r2SCAN gives CuMg2V2O8 (space group P21/c) (at 600 kelvin) a lattice thermal conductivity of 3.5 W/(m K), an isotopically pure lattice thermal conductivity of 3.6 W/(m K), a lattice thermal conductivity in 100 nm grains of 2.8 W/(m K), a lattice thermal diffusivity of 1.0 mm²/s, an isochoric heat capacity of 3.40 MJ/(m³ K) and a heat capacity weighted anharmonic linewidth percent of frequency of 3.7. r2SCAN predicts that Th2N2Te (space group I4/mmm) (at 300 kelvin) has a lattice thermal conductivity (a) of 14 W/(m K), a lattice thermal conductivity (b) of 14 W/(m K) and a lattice thermal conductivity (c) of 2.8 W/(m K). r2SCAN+U predicts that SrVMoO6 (space group P1) (at 600 kelvin) has a lattice thermal conductivity of 1.9 W/(m K), an isotopically pure lattice thermal conductivity of 1.9 W/(m K), a lattice thermal conductivity in 100 nm grains of 1.7 W/(m K), a lattice thermal diffusivity of 0.67 mm²/s, an isochoric heat capacity of 2.81 MJ/(m³ K) and a heat capacity weighted anharmonic linewidth percent of frequency of 7.9. r2SCAN predicts that Sr2NBr (space group R-3m) (at 300 K) has a lattice thermal conductivity (a) of 4.2 W/(m K), a lattice thermal conductivity (b) of 4.2 W/(m K) and a lattice thermal conductivity (c) of 2.4 W/(m K).